First-principles data

* Sc4AsSe2S (space group No. 10): DFT (r2SCAN) elastic constant (C46) 23.2 GPa